Simulation summary

Formula  Method  Interfacial work of separation [J/m2]  Shortest distance across the interface [Å]  Interfacial dipole energy [eV]
Pnma TaVO5(100) on P-4m2 AlInP2(100) [zincblende (110)]  r2SCAN+rVV10  0.882  1.79  0.501